Simulation summary

With r²SCAN, we obtain for Th segregated at the Σ9 (114)[1$\bar{1}$0] symmetric tilt grain boundary in fcc Ir (substituting for Ir 2.9 Å from the boundary plane, one solute atom per 1.25 nm²) (remark: this method missed its lab check) a segregation energy from a substitutional site in bulk Ir (negative if bound) of -1.99 eV.